Computed values

PET-MAD-S 1.6 (machine-learned potential) gives the (100) surface of Cd4HgSeTe4 (space group Imm2) (9.1 Å film) a surface energy γ of 0.26 J/m².

r2SCAN meta-GGA predicts that PdCo3Ti4 (space group R-3m) (remark: doubtful) has a compression modulus of 156 GPa.

SevenNet-l3i5+D3(BJ) (machine-learned potential) gives a sheet of Cu2SnCl6 (space group R3) (2 layers) a cleavage energy of 0.24 J/m².

DFT (PBEsol) predicts that PtTi (space group P4/mmm) has an average DOS within approximately ±0.4 eV of the Fermi level of 0.965 states/eV per atom.